DFT results

| Formula | Case | Functional | Si-O Wiberg bond order (bond to the leaving group) | Intrinsic atomic orbital charge on the central Si [e] | Intrinsic atomic orbital charge on the leaving O [e] |
|---|---|---|---|---|---|
| intermediate in the aqueous cleavage of the Si-O bond of Si(CH3)2(OH)-OSi(OH)3 (a cluster model of a low-k organosilicate) by OH⁻ with N(CH3)4⁺ | 3 further explicit waters, etchant at 1 mol/L, its parts already together, associative path; at this point: adduct | ωB97M-V/SMD//B3LYP-D4 | 0.66 | 1.65 | -1.01 |